DFT results

We ran PBEsol on TiO2-II (+1% biaxial strain in the (010) plane) and found that its longest Ti bond length in the first coordination shell is 2.081 Å and its lattice strain perpendicular to the (010) planes is -0.996 %.